r²SCAN with HSE06 band edges predicts that F on O's site in BaMo4O8(PO4)2 (I-42m) (site 8i at 0.14 0.14 0.22) (remark: further charges may be stable) has an E_ZPL (electron capture, initial charge +1) of 1.96 eV, a reorganisation energy λ for electron capture by a centre of charge +1 of 0.75 eV, a ⟨ħω⟩ (e⁻ capture, initial q = +1) of 83 meV, a lower bound on the HR factor for electron capture at charge +1 of 9.0, a classical barrier for electron capture by multiphonon emission at a center of charge +1 of 0.49 eV and a PL peak position for radiative electron capture by the +1 charge state of 1.21 eV.